## orthorhombic BaSrZn3O5 (space group Amm2, #38)
GGA-PBEsol results
lowest zone-center optical phonon frequency (negative if imaginary): -185.3 cm^-1

## BaSrPCl (space group R3m)
PBEsol+D3(BJ) results
remark: doubtful
hole effective mass (harmonic mean over directions): 0.779 m_e

## rhombohedral Zr2VW (space group R-3m, #166)
MACE-MPA-0 (machine-learned potential) results
isotropic shear modulus μ (Hill approximation): 30.86 GPa
E_VRH: 85.59 GPa
elastic stiffness constant C11: 164.7 GPa
elastic stiffness constant C12: 103.8 GPa
elastic stiffness constant C13: 108.3 GPa
elastic stiffness constant C33: 161.0 GPa

## orthorhombic ZrV2C2 (space group Immm, #71), fixed ZrTa2C2 cell
GGA-PBEsol results
electronic density of states near the Fermi level (within about 0.2 eV): 0.472 states/eV per atom
unscreened plasma energy averaged over polarisation directions: 3.266 eV
directionally averaged resistivity–mean free path product: 17.10 10⁻¹⁶ Ω m²

## Si3GeS8 (space group P1)
r2SCAN+D3(BJ) results
average electron effective mass: 1.00 m_e

## monoclinic CdHgSe2 (space group Cm, #8), +0.75% biaxial strain parallel to (001)
r²SCAN results
remark: without LO-TO splitting
highest-frequency Γ mode without LO–TO splitting: 179 cm^-1

## cubic HfNi4Cu (space group F-43m, #216)
HSE results
computed band gap: 0.00 eV

## monoclinic Ta2MoCN2 (space group Pm, #6)
GGA-PBEsol results
lowest zone-center optical phonon frequency (negative if imaginary): 134.6 cm^-1
e-ph coupling constant: 0.214
electron mean free path (EMFP) at room temperature: 15.19 nm

## tetragonal Ag4SSe (space group P4mm, #99)
BLYP results
remark: doubtful: it relaxed to a cell whose proportions differ from the given one's by over 8%
E_form: -0.14 eV atom⁻¹

## cubic Mg4HfSiO8 (space group F-43m, #216)
GGA-PBEsol results
remark: without LO-TO splitting
highest-frequency Γ mode without LO–TO splitting: 831 cm^-1

## orthorhombic Fe2Pd4CuPt (space group Cmmm, #65)
v2-sregTM results
electronic density of states near the Fermi level (within about 0.2 eV): 0.604 states/eV per atom
spin polarization near the Fermi level: -40.52 %
largest on-site spin moment: 3.291 μB

## orthorhombic cobalt monogermanide (space group Pnma, #62), -2% biaxial strain parallel to (010)
PET-OMAD-S (machine-learned potential) results
volume per atom: 12.7 A^3/atom